Within r²SCAN+rVV10, the reaction W-O + H2 → W-H + H-O of one molecule with one W-O bond in glassy WO$_{3}$ (at one 1.69 Å bond picked as typical, with the attacked W bonded to 5 O, and the leaving O to 1 W, with the molecule beside it, before it reacts) (remark: a learned potential made the glass; its cells are open ones, with large voids) is found to have a Bader charge of the attacked W of 2.98 e, a Bader charge of the leaving O of -0.79 e, a Bader charge of the molecule's attacking H of 0.02 e and a Bader charge of the transferred H of -0.01 e.